Computed values

[DFT-r2SCAN] ScCu3O6 (Cmmm): atomic volume = 10.2 Å^3/atom
[DFT-PBEsol] Sc3HfAg4 (P4/mmm): incompressibility = 99 GPa
[DFT-PBEsol] manganese tetraboride (Immm), (001)-plane biaxial strain: +0.5%: DOS within ~0.2 eV of EF = 0.157 states/eV per atom, spin polarization near EF = -13.34 %, highest spin magnetic moment among all atomic sites = 0.557 μ_B, strain energy = 0.476 meV/atom, avg. in-plane stress (+ = tension) = 3.317 GPa
[DFT-HSE06] SrMg2P2 (I4/mmm), keeping the BaMg2P2 lattice: theoretical min. direct gap = 2.022 eV, direction-averaged hole mass mh (harmonic mean) = 0.498 m₀
[DFT-r2SCAN] CaAu5Si2 (Immm), +0.5% axial strain in the [010] direction: DOS within ~0.2 eV of EF = 0.294 states/eV per atom, strain energy = 0.236 meV/atom, σ_uniaxial (tensile > 0) = 0.747 GPa
[DFT-r2SCAN] AgAlGeS4 (I-4): atomic volume = 22.6 Å^3/atom
[DFT-HSE06] CaCuAsF (P4/nmm), -1% axial strain in the [100] direction: theoretical energy band gap = 0.00 eV
[MACE-MPA-0 (machine-learned potential)] TiVCr2N4 (Pm): atomic volume = 8.7 Å^3/atom
[DFT (LDA)] NbPd (P4/mmm): DOS within ~0.2 eV of EF = 0.775 states/eV per atom, mean Fermi speed = 5.150 10⁵ m/s
[PBEsol+DMFT] AgCuF6 (P312), +3.6% shear deformation between [1-100] and [0001]: largest long-lived d-shell local moment in the paramagnetic state = 0.284 μ_B, largest unscreened (instantaneous) d-shell local moment = 0.963 μ_B
[DFT (LDA)] Ta4Nb2C3 (P3m1): atomic volume = 13.4 Å^3/atom
[HISS] Ti6CrNi5 (Cmmm): DOS within ~0.4 eV of EF = 0.501 states/eV per atom
[MACE-MPA-0 (machine-learned potential)] CoAu2Pd (P4/mmm): G_VRH = 42.01 GPa, Hill Young's modulus EH = 114.9 GPa, elastic stiffness coefficient c11 = 188.9 GPa, elastic stiffness coefficient c12 = 102.0 GPa, elastic stiffness coefficient c13 = 137.0 GPa, elastic stiffness coefficient c33 = 172.5 GPa
[r2SCAN+SOC] Zr2WTi2C5 (R-3m) (remark: doubtful: it includes the strain energy of another functional's geometry): ΔEf = -0.80 eV atom⁻¹
[SevenNet-0 (machine-learned potential)] K2LiTiCl6 (P-3m1): atomic volume = 26.5 Å^3/atom
[rev-vdW-DF2] CaB2F8 (P-3m1), (0001)-plane biaxial strain: +0.8%: strain energy = 0.324 meV/atom, avg. in-plane stress (+ = tension) = 0.693 GPa